Crystal, Symmetry, Method, Compression modulus [GPa]
Sr3TeO6, "R-3, #148", r2SCAN meta-GGA, 98
LiSiF5, "C2/c, #15", r2SCAN+rVV10, 27
MnP-type IrSi, Pnma, r2SCAN meta-GGA, 228
Cu3Ge, Pm-3m, r2SCAN meta-GGA, 143
YScS2, R-3m, r2SCAN+rVV10, 105
GaPd2La2, "Immm, #71", r2SCAN meta-GGA, 83
YHf3N4, P63/mmc, r2SCAN meta-GGA, 242
NiVB, "Pnma, #62", DFT (PBEsol), 283